Relaxed structures from a DFT study of the etch step SOCl2(g) → Cl (on 2 In) + SOCl (on 1 In and 1 O), with the surface's In-O parted (SOCl2 breaking its S-Cl bond) on bare bixbyite In2O3(111)

They can include metastable forms, forms that only their symmetry keeps from distorting, and reference structures, such as a clean host or a free molecule. Many lattices were held, and may come from another functional. Learned potentials proposed many of the starting structures, and made any amorphous part.

A slab (2 Cl, 48 In, 73 O and 1 S atoms), relaxed in r2SCAN+rVV10 with the first 40 atoms held:
124
Lattice="14.3236 0 0 -7.1618 12.4046 0 0 0 25" pbc="T T F"
O -0.072 6.263 6
O 1.769 9.211 6
O -1.705 9.331 6
O 3.417 6.011 6.369
O -3.668 6.436 6.37
O 0.243 12.359 6.369
O 10.505 0.03 6.508
O 8.788 2.981 6.468
O 1.933 3.287 6.508
O 5.347 3.3 6.468
O 7.343 6.12 6.468
O 9.039 9.083 6.508
In -0.003 8.268 6.784
In 6.966 1.944 6.857
In 9.152 5.06 6.857
In 5.36 5.396 6.857
In -1.804 5.543 6.966
In 3.259 8.071 6.965
In -1.463 11.191 6.966
In 10.611 2.016 7.104
In 3.6 2.203 7.105
In 1.517 5.307 7.093
In 7.267 8.181 7.105
In -3.327 8.433 7.094
In 1.802 11.065 7.093
In 0.326 2.225 7.333
In -5.4 11.005 7.333
In 5.066 11.575 7.333
O 1.904 0.682 7.372
O 12.775 1.308 7.37
O 6.798 10.41 7.373
O 5.116 0.781 7.595
O 11.085 4.04 7.595
O 5.277 7.579 7.595
O -0.346 4.232 7.854
O 3.665 9.989 7.854
O -3.326 10.585 7.854
O 1.596 7.308 8.069
O -1.633 7.364 8.07
O 0.03 10.133 8.069
O 7.222 2.198 8.97
O 5.452 5.048 8.965
O 8.805 5.155 8.966
O 10.517 1.82 9.241
O 3.468 2.382 9.242
O 7.489 8.202 9.239
O 1.927 4.862 9.376
O -3.914 8.3 9.373
O 1.983 11.645 9.377
O 0.296 1.982 9.482
O -5.595 11.142 9.475
O 5.282 11.676 9.48
In 5.354 1.286 9.771
In 10.524 3.992 9.765
In 5.599 7.12 9.763
In 6.856 10.215 9.844
In 2.042 0.827 9.853
In 12.57 1.351 9.86
In -0.006 4.131 9.983
In 7.16 4.135 9.993
In -3.58 10.339 9.987
In 3.577 10.328 9.984
In 1.735 6.906 10.125
In -2.046 7.444 10.122
In 0.307 10.459 10.126
In 8.721 1.148 10.214
In 3.788 4.276 10.209
In 8.97 6.983 10.207
O -0.315 6.277 10.502
O 1.869 8.988 10.5
O -1.563 9.528 10.502
O -1.941 3.401 10.609
O 5.18 9.023 10.595
O -3.25 12.379 10.601
O 6.835 0.061 10.743
O 10.856 5.888 10.726
O 3.796 6.45 10.733
O 5.508 3.115 11.006
O 8.872 3.234 11.025
O 7.097 6.073 11.007
O 1.615 0.9 11.907
O 12.664 0.967 11.928
O 7.134 10.536 11.895
O 0.339 4.027 12.115
O -3.834 10.09 12.114
O 3.489 10.661 12.111
O 9.066 0.733 12.353
O 3.226 4.218 12.376
O 9.204 7.501 12.36
In -0.335 6.035 12.645
O 1.541 6.949 12.615
O -1.905 7.58 12.621
In 2.089 9.085 12.647
In -1.761 9.667 12.646
O 0.369 10.263 12.612
In 7.084 0.071 12.89
In -1.515 2.953 12.866
In 10.72 6.078 12.86
In 3.706 6.242 12.872
In 5.363 9.59 12.878
In -3.832 12.237 12.888
In 1.792 2.72 13.024
In 8.627 9.483 13.016
In 11.025 0.135 13.052
In 8.91 2.892 13.146
In 5.154 3.197 13.116
In 7.349 6.327 13.115
In 7.157 12.394 13.196
O 6.95 2.132 13.491
O -1.952 4.959 13.472
O 8.976 4.989 13.489
O 5.531 5.277 13.505
O 3.818 8.227 13.477
O -1.873 11.589 13.474
O 3.65 1.827 13.627
O 6.922 8.31 13.623
O 10.896 2.242 13.729
O 0.051 2.001 13.993
O -5.454 11.34 13.987
O 5.414 11.436 13.978
Cl 2.518 12.344 15.521
O 9.21 2.852 15.668
S 10.382 2.039 15.926
Cl 10.31 1.85 18.048

A slab (2 Cl, 48 In, 73 O and 1 S atoms), relaxed in r2SCAN+rVV10 with the first 40 atoms held:
124
Lattice="14.3236 0 0 -7.1618 12.4046 0 0 0 25" pbc="T T F"
O -0.072 6.263 6
O 1.769 9.211 6
O -1.705 9.331 6
O 3.417 6.011 6.369
O -3.668 6.436 6.37
O 0.243 12.359 6.369
O 10.505 0.03 6.508
O 8.788 2.981 6.468
O 1.933 3.287 6.508
O 5.347 3.3 6.468
O 7.343 6.12 6.468
O 9.039 9.083 6.508
In -0.003 8.268 6.784
In 6.966 1.944 6.857
In 9.152 5.06 6.857
In 5.36 5.396 6.857
In -1.804 5.543 6.966
In 3.259 8.071 6.965
In -1.463 11.191 6.966
In 10.611 2.016 7.104
In 3.6 2.203 7.105
In 1.517 5.307 7.093
In 7.267 8.181 7.105
In -3.327 8.433 7.094
In 1.802 11.065 7.093
In 0.326 2.225 7.333
In -5.4 11.005 7.333
In 5.066 11.575 7.333
O 1.904 0.682 7.372
O 12.775 1.308 7.37
O 6.798 10.41 7.373
O 5.116 0.781 7.595
O 11.085 4.04 7.595
O 5.277 7.579 7.595
O -0.346 4.232 7.854
O 3.665 9.989 7.854
O -3.326 10.585 7.854
O 1.596 7.308 8.069
O -1.633 7.364 8.07
O 0.03 10.133 8.069
O 7.228 2.186 8.974
O 5.449 5.05 8.956
O 8.802 5.158 8.958
O 10.511 1.837 9.249
O 3.471 2.369 9.246
O 7.488 8.203 9.236
O 1.933 4.862 9.366
O -3.925 8.291 9.362
O 1.984 11.653 9.388
O 0.28 1.967 9.495
O -5.597 11.14 9.475
O 5.284 11.683 9.492
In 5.383 1.264 9.804
In 10.522 3.997 9.763
In 5.597 7.118 9.759
In 6.856 10.214 9.843
In 2.046 0.823 9.852
In 12.544 1.341 9.902
In 0.006 4.13 9.966
In 7.15 4.138 9.969
In -3.587 10.331 9.978
In 3.57 10.313 9.972
In 1.743 6.91 10.124
In -2.05 7.439 10.112
In 0.305 10.458 10.144
In 8.733 1.159 10.246
In 3.79 4.269 10.197
In 8.964 6.981 10.199
O -0.313 6.272 10.493
O 1.889 8.974 10.498
O -1.59 9.518 10.476
O -1.926 3.403 10.604
O 5.188 9.016 10.586
O -3.241 12.37 10.607
O 10.852 5.886 10.717
O 3.8 6.435 10.734
O 6.894 0.083 10.836
O 5.505 3.122 10.995
O 8.848 3.283 11.03
O 7.092 6.075 11
O 1.596 0.869 11.902
O 7.118 10.543 11.9
O 12.499 1.018 12.022
O 0.387 4.03 12.097
O -3.854 10.077 12.102
O 3.49 10.629 12.078
O 9.195 0.934 12.395
O 3.228 4.202 12.374
O 9.195 7.489 12.36
O 0.334 10.203 12.467
In -0.33 6.041 12.629
O 1.542 6.944 12.62
O -1.918 7.557 12.626
In -1.78 9.649 12.625
In 2.081 9.093 12.678
In -1.405 2.964 12.816
In 10.713 6.07 12.847
In 3.703 6.231 12.87
In 5.359 9.559 12.863
In -3.816 12.209 12.899
In 1.812 2.69 13.01
In 8.621 9.477 13.015
In 0.037 12.374 13.036
In 8.688 2.941 13.141
In 5.111 3.173 13.099
In 7.335 6.329 13.105
In 3.783 12.399 13.166
In 7.144 12.374 13.219
O -1.957 4.91 13.383
O 6.84 2.055 13.467
O 8.968 4.987 13.497
O 5.532 5.256 13.494
O 3.818 8.211 13.47
O -1.861 11.545 13.483
O 3.628 1.796 13.639
O 6.921 8.306 13.621
O 0.074 1.983 13.983
O -5.459 11.327 13.993
O 5.415 11.393 14.002
O 11.156 2.163 14.24
Cl 1.856 11.591 14.854
O 9.094 2.595 15.363
S 10.521 2.316 15.633
Cl 11.313 4.174 16.286

A slab (2 Cl, 48 In, 73 O and 1 S atoms), relaxed in r2SCAN+rVV10 with the first 40 atoms held:
124
Lattice="14.3236 0 0 -7.1618 12.4046 0 0 0 25" pbc="T T F"
O -0.072 6.263 6
O 1.769 9.211 6
O -1.705 9.331 6
O 3.417 6.011 6.369
O -3.668 6.436 6.37
O 0.243 12.359 6.369
O 10.505 0.03 6.508
O 8.788 2.981 6.468
O 1.933 3.287 6.508
O 5.347 3.3 6.468
O 7.343 6.12 6.468
O 9.039 9.083 6.508
In -0.003 8.268 6.784
In 6.966 1.944 6.857
In 9.152 5.06 6.857
In 5.36 5.396 6.857
In -1.804 5.543 6.966
In 3.259 8.071 6.965
In -1.463 11.191 6.966
In 10.611 2.016 7.104
In 3.6 2.203 7.105
In 1.517 5.307 7.093
In 7.267 8.181 7.105
In -3.327 8.433 7.094
In 1.802 11.065 7.093
In 0.326 2.225 7.333
In -5.4 11.005 7.333
In 5.066 11.575 7.333
O 1.904 0.682 7.372
O 12.775 1.308 7.37
O 6.798 10.41 7.373
O 5.116 0.781 7.595
O 11.085 4.04 7.595
O 5.277 7.579 7.595
O -0.346 4.232 7.854
O 3.665 9.989 7.854
O -3.326 10.585 7.854
O 1.596 7.308 8.069
O -1.633 7.364 8.07
O 0.03 10.133 8.069
O 7.222 2.204 8.961
O 5.451 5.051 8.967
O 8.807 5.153 8.967
O 10.521 1.813 9.242
O 3.468 2.383 9.241
O 7.484 8.201 9.243
O 1.931 4.867 9.378
O -3.922 8.294 9.374
O 1.978 11.642 9.378
O 0.307 1.986 9.479
O -5.598 11.144 9.474
O 5.28 11.675 9.479
In 5.348 1.292 9.761
In 10.528 3.988 9.766
In 5.597 7.118 9.77
In 6.856 10.217 9.835
In 2.043 0.827 9.858
In 12.581 1.355 9.854
In -0.002 4.135 9.989
In 7.161 4.132 9.989
In -3.586 10.337 9.983
In 3.572 10.333 9.984
In 1.743 6.911 10.129
In -2.051 7.438 10.124
In 0.298 10.454 10.13
In 8.718 1.144 10.206
In 3.791 4.274 10.207
In 8.97 6.979 10.21
O -0.311 6.282 10.502
O 1.881 8.99 10.499
O -1.583 9.526 10.484
O -1.936 3.401 10.602
O 5.179 9.027 10.6
O -3.251 12.377 10.601
O 6.826 0.077 10.72
O 10.848 5.882 10.736
O 3.805 6.447 10.756
O 5.516 3.11 11.008
O 8.869 3.216 11.011
O 7.103 6.07 11.006
O 1.623 0.895 11.913
O 12.721 0.949 11.909
O 7.148 10.538 11.892
O 0.343 4.035 12.122
O -3.848 10.088 12.113
O 3.492 10.661 12.125
O 9.048 0.679 12.371
O 3.226 4.182 12.359
O 9.198 7.484 12.383
O 0.334 10.289 12.516
In -0.322 6.047 12.647
O 1.56 6.972 12.59
O -1.905 7.585 12.612
In -1.775 9.666 12.631
In 2.063 9.114 12.654
In 5.384 9.622 12.835
In 7.046 0.081 12.856
In -1.524 2.96 12.887
In 10.721 6.062 12.873
In 3.669 6.183 12.893
In -3.84 12.232 12.891
In 11.055 0.187 13.021
In 1.793 2.715 13.031
In 8.626 9.472 13.027
In 8.963 2.865 13.119
In 5.169 3.184 13.119
In 7.348 6.313 13.113
In 7.16 12.401 13.206
O 6.982 2.135 13.512
O -1.934 4.981 13.478
O 8.972 4.963 13.512
O 5.533 5.266 13.5
O 3.866 8.221 13.472
O -1.885 11.582 13.484
O 3.662 1.819 13.635
O 10.903 2.249 13.626
O 6.904 8.307 13.63
O 0.058 2.001 13.996
O -5.464 11.331 13.997
O 5.387 11.443 13.987
O 3.176 6.493 15.283
Cl 1.802 9.171 15.404
S 3.583 7.847 15.644
Cl 3.375 7.751 17.756

A slab (2 Cl, 48 In, 73 O and 1 S atoms), relaxed in r2SCAN+rVV10 with the first 40 atoms held:
124
Lattice="14.3236 0 0 -7.1618 12.4046 0 0 0 25" pbc="T T F"
O -0.072 6.263 6
O 1.769 9.211 6
O -1.705 9.331 6
O 3.417 6.011 6.369
O -3.668 6.436 6.37
O 0.243 12.359 6.369
O 10.505 0.03 6.508
O 8.788 2.981 6.468
O 1.933 3.287 6.508
O 5.347 3.3 6.468
O 7.343 6.12 6.468
O 9.039 9.083 6.508
In -0.003 8.268 6.784
In 6.966 1.944 6.857
In 9.152 5.06 6.857
In 5.36 5.396 6.857
In -1.804 5.543 6.966
In 3.259 8.071 6.965
In -1.463 11.191 6.966
In 10.611 2.016 7.104
In 3.6 2.203 7.105
In 1.517 5.307 7.093
In 7.267 8.181 7.105
In -3.327 8.433 7.094
In 1.802 11.065 7.093
In 0.326 2.225 7.333
In -5.4 11.005 7.333
In 5.066 11.575 7.333
O 1.904 0.682 7.372
O 12.775 1.308 7.37
O 6.798 10.41 7.373
O 5.116 0.781 7.595
O 11.085 4.04 7.595
O 5.277 7.579 7.595
O -0.346 4.232 7.854
O 3.665 9.989 7.854
O -3.326 10.585 7.854
O 1.596 7.308 8.069
O -1.633 7.364 8.07
O 0.03 10.133 8.069
O 7.223 2.194 8.964
O 5.457 5.05 8.964
O 8.804 5.153 8.964
O 10.519 1.81 9.241
O 3.47 2.383 9.243
O 7.49 8.203 9.24
O 1.928 4.862 9.377
O -3.914 8.299 9.376
O 1.979 11.642 9.376
O 0.304 1.986 9.477
O -5.598 11.148 9.48
O 5.282 11.68 9.48
In 5.349 1.289 9.767
In 12.58 1.356 9.85
In 10.524 3.988 9.76
In 5.601 7.123 9.766
In 6.854 10.216 9.842
In 2.039 0.834 9.866
In -0.006 4.132 9.986
In 7.162 4.131 9.989
In -3.583 10.339 9.986
In 3.578 10.332 9.985
In 1.739 6.906 10.127
In -2.044 7.44 10.127
In 0.305 10.452 10.125
In 8.718 1.14 10.209
In 3.797 4.283 10.2
In 8.971 6.98 10.205
O -0.312 6.272 10.507
O 1.873 8.991 10.497
O -1.569 9.531 10.499
O -1.944 3.399 10.594
O 5.182 9.029 10.596
O -3.257 12.381 10.605
O 6.828 0.061 10.734
O 10.848 5.885 10.724
O 3.801 6.463 10.73
O 5.525 3.108 11.005
O 8.87 3.216 11.009
O 7.102 6.071 11.007
O 1.61 0.927 11.927
O 12.74 0.968 11.916
O 7.134 10.53 11.899
O 0.319 4 12.121
O -3.841 10.091 12.114
O 3.497 10.68 12.112
O 3.256 4.231 12.336
O 9.049 0.684 12.373
O 9.2 7.49 12.371
O 1.546 6.95 12.597
O -1.904 7.582 12.61
In 2.089 9.092 12.641
In -1.765 9.663 12.644
O 0.362 10.261 12.608
In -0.321 6.031 12.657
In 7.055 0.081 12.872
In -1.548 2.967 12.869
In 10.716 6.074 12.86
In 3.703 6.243 12.877
In 5.355 9.593 12.879
In -3.834 12.244 12.881
In 11.061 0.187 13.017
In 1.83 2.776 13.02
In 8.628 9.476 13.02
In 8.96 2.871 13.118
In 5.178 3.205 13.115
In 7.351 6.321 13.118
In 7.162 12.374 13.173
O 6.985 2.142 13.515
O -1.951 4.98 13.452
O 8.974 4.969 13.509
O 5.534 5.283 13.51
O 3.813 8.232 13.474
O -1.88 11.584 13.478
O 3.678 1.827 13.601
O 10.9 2.248 13.628
O 6.919 8.312 13.622
O 0.049 1.973 14.029
O -5.456 11.342 13.988
O 5.39 11.45 13.981
O 1.546 3.812 15.118
S 0.798 2.854 15.964
Cl -1.116 3.609 16.228
Cl 1.522 3.485 17.894

A slab (2 Cl, 48 In, 73 O and 1 S atoms), relaxed in r2SCAN+rVV10 with the first 40 atoms held:
124
Lattice="14.3236 0 0 -7.1618 12.4046 0 0 0 25" pbc="T T F"
O -0.072 6.263 6
O 1.769 9.211 6
O -1.705 9.331 6
O 3.417 6.011 6.369
O -3.668 6.436 6.37
O 0.243 12.359 6.369
O 10.505 0.03 6.508
O 8.788 2.981 6.468
O 1.933 3.287 6.508
O 5.347 3.3 6.468
O 7.343 6.12 6.468
O 9.039 9.083 6.508
In -0.003 8.268 6.784
In 6.966 1.944 6.857
In 9.152 5.06 6.857
In 5.36 5.396 6.857
In -1.804 5.543 6.966
In 3.259 8.071 6.965
In -1.463 11.191 6.966
In 10.611 2.016 7.104
In 3.6 2.203 7.105
In 1.517 5.307 7.093
In 7.267 8.181 7.105
In -3.327 8.433 7.094
In 1.802 11.065 7.093
In 0.326 2.225 7.333
In -5.4 11.005 7.333
In 5.066 11.575 7.333
O 1.904 0.682 7.372
O 12.775 1.308 7.37
O 6.798 10.41 7.373
O 5.116 0.781 7.595
O 11.085 4.04 7.595
O 5.277 7.579 7.595
O -0.346 4.232 7.854
O 3.665 9.989 7.854
O -3.326 10.585 7.854
O 1.596 7.308 8.069
O -1.633 7.364 8.07
O 0.03 10.133 8.069
O 7.223 2.197 8.97
O 5.452 5.048 8.965
O 8.805 5.154 8.966
O 10.516 1.819 9.241
O 3.468 2.381 9.241
O 7.489 8.201 9.238
O 1.926 4.861 9.376
O -3.914 8.3 9.373
O 1.983 11.644 9.38
O 0.296 1.982 9.481
O -5.595 11.142 9.475
O 5.282 11.677 9.48
In 5.354 1.286 9.77
In 10.524 3.991 9.766
In 5.598 7.12 9.763
In 6.855 10.214 9.842
In 2.041 0.826 9.85
In 12.569 1.351 9.86
In -0.006 4.131 9.984
In 7.159 4.133 9.994
In -3.58 10.339 9.986
In 3.577 10.33 9.986
In 1.736 6.907 10.124
In -2.046 7.444 10.122
In 0.307 10.457 10.126
In 8.722 1.147 10.219
In 3.788 4.276 10.207
In 8.97 6.982 10.205
O -0.314 6.278 10.503
O 1.868 8.987 10.502
O -1.562 9.527 10.503
O -1.941 3.402 10.608
O 5.179 9.023 10.595
O -3.25 12.379 10.601
O 6.836 0.06 10.744
O 10.857 5.887 10.724
O 3.795 6.451 10.733
O 5.507 3.115 11.005
O 8.872 3.231 11.027
O 7.096 6.072 11.005
O 1.615 0.898 11.904
O 12.663 0.967 11.927
O 7.136 10.533 11.892
O 0.339 4.027 12.115
O -3.833 10.089 12.112
O 3.488 10.663 12.114
O 9.064 0.73 12.365
O 3.225 4.217 12.374
O 9.204 7.5 12.357
In -0.335 6.035 12.646
O 1.541 6.949 12.621
O -1.907 7.58 12.624
In 2.089 9.086 12.65
In -1.761 9.666 12.646
O 0.367 10.263 12.618
In 7.077 0.074 12.889
In -1.514 2.952 12.868
In 10.72 6.077 12.858
In 3.703 6.243 12.871
In 5.364 9.588 12.876
In -3.833 12.236 12.886
In 1.792 2.718 13.021
In 8.628 9.481 13.011
In 11.028 0.137 13.059
In 8.91 2.891 13.149
In 5.151 3.198 13.115
In 7.347 6.326 13.113
In 7.159 12.392 13.191
O 6.946 2.134 13.49
O -1.951 4.96 13.473
O 8.975 4.99 13.486
O 5.528 5.279 13.506
O 3.818 8.227 13.476
O -1.876 11.588 13.477
O 3.648 1.827 13.627
O 6.923 8.31 13.623
O 10.9 2.244 13.733
O 0.053 1.998 13.991
O -5.454 11.338 13.985
O 5.418 11.433 13.976
O 9.189 2.867 15.641
Cl 2.587 12.373 15.565
S 10.375 2.085 15.937
Cl 10.251 1.934 18.059
